| formula | space group | case | theory | remark | result |
|---|---|---|---|---|---|
| rhombohedral Al2CS | R3m, No. 160 | - | PBE | without LO-TO splitting | highest Γ-point phonon frequency 719 1/cm |
| HfZrNb2O8 | Pmm2 | +1.5% biaxial strain in the (001) plane | PBE | - | calculated band gap Eg 0.00 eV |